DFT results

crystal	case	method	remark	initial-state contribution to the Mo 3d5/2 core-level shift relative to Mo bonded to 2 O and 2 Cl in gas-phase MoO2Cl2 [eV]
bare, unpassivated (110) InP	Mo atom (bonded to 2 O and 2 Cl, and to P of the surface) of intact adsorbed MoO2Cl2, surface coverage 0.68 nm⁻²	r²SCAN ΔSCF on r²SCAN+rVV10 geometries	not checked against measurements; less sure for a transition metal in a compound	-0.11